DFT results

monoclinic BrClPb<sub>2</sub>Te (#12) was studied in LDA (remark: doubtful: it includes the strain energy of another functional's geometry), where its excess enthalpy over a mechanical mixture of R-3m Pb<sub>2</sub>TeBr<sub>2</sub> and R-3m Pb<sub>2</sub>TeCl<sub>2</sub> equals 1.466 meV/atom.
monoclinic Br<sub>3</sub>ClPb<sub>4</sub>Te<sub>2</sub> (#8) was studied in MS-B86bl (remark: doubtful: it includes the strain energy of another functional's geometry), where its excess enthalpy over a mechanical mixture of R-3m Pb<sub>2</sub>TeBr<sub>2</sub> and R-3m Pb<sub>2</sub>TeCl<sub>2</sub> equals -0.501 meV/atom.